With DD-PBE0 on HSE06 geometries, we obtain for Au on Si's site next to interstitial Cr in diamond cubic Si [Fd-3m] (charge -1, spin 2, about Cs symmetry, nucleus: Si with 4 Si at 2.32 to 2.36 Å, 4.83 Å from the atom with the most spin) (remark: sensitive to the k-mesh; the isotropic part lacks core polarization) a ²⁹Si Fermi contact term of -16.4 MHz and an anisotropic part b of the silicon-29 hyperfine interaction (where A∥ = a + 2b) of -0.89 MHz. With DD-PBE0 on HSE06 geometries, we obtain for Cl on C's site next to vanadium (V, which isn't a vacancy) on Si's site in 4H-SiC [P63mc] (4H polytype, charge +1, spin 3/2, on the quasi-cubic site of C and the quasi-cubic site of Si, about Cs symmetry, nucleus: Si with 4 C at 1.85 to 1.93 Å, 2.7 Å from the atom with the most spin, mean of 2 alike) (remark: the isotropic part lacks core polarization) a ²⁹Si Fermi contact term of -12.6 MHz and an anisotropic part b of the silicon-29 hyperfine interaction (where A∥ = a + 2b) of -0.56 MHz.